NbCo₃S₄ (P4̄3m, cubic) was studied in SCAN (remark: not the ground state), where its magnetic moment equals 0.75 Bohr magnetons per atom. RbReCl₆ (R3̄, rhombohedral) was studied in optB88-vdW, where its magnetic moment equals 0.25 Bohr magnetons per atom. Within vdW-DF-cx+U, In₃Cr₂NiO₆ (C2/m, monoclinic) (remark: not the ground state) is found to have a magnetic moment of 0.60 Bohr magnetons per atom. Within HSE06, CoSnCl6 (R-3) is found to have a magnetic moment of 0.38 Bohr magnetons per atom. rutile VO₂ (P4₂/mnm, tetragonal) was studied in WC, where its magnetic moment equals 0.33 Bohr magnetons per atom. TiPd₃Zn₂ (P4/mmm, tetragonal) was studied in optB86b-vdW+SOC, where its magnetic moment equals 0.06 Bohr magnetons per atom. brannerite-type MnV2O6 (C2/m) was studied in r2SCAN50, where its magnetic moment equals 0.56 Bohr magnetons per atom. YCrO3 (R-3c) (on the lattice of LaCrO3) was studied in rVV10+U, where its magnetic moment equals 0.60 Bohr magnetons per atom. Co₄Ga₃Ge (P4/mmm, tetragonal) (+1% [110] uniaxial strain, lateral dimensions fixed) was studied in HSE06, where its magnetic moment equals 0.43 Bohr magnetons per atom. Hf₄CoPd (P4/mmm, tetragonal) was studied in rev-vdW-DF2, where its magnetic moment equals 0.06 Bohr magnetons per atom. Within r2SCAN+rVV10, MnBeZn₂O₄ (I4̄2m, tetragonal) (-2.4% [110] uniaxial strain, lateral dimensions fixed) is found to have a magnetic moment of 0.62 Bohr magnetons per atom. Within PBEsol, MnAl₂Te₄ (I4̄2m, tetragonal) (sheared by +2.25% between the [001] and [110] axes) is found to have a magnetic moment of 0.00 Bohr magnetons per atom.